First-principles data

## Ru$_2$PtGa$_3$, (010)-oriented slab, thickness ≈ 13 Å, indexed as {110} in the underlying cubic cell, Fe substituted for the outermost Ru
rMS-RPBEl results
electron work function: 4.42 eV

## Pd4Au5, (100) film, about 8 Å thick ({110} on the underlying cubic axes), with Ag for the outermost Au
HSE12s+SOC results
electron work function: 4.67 eV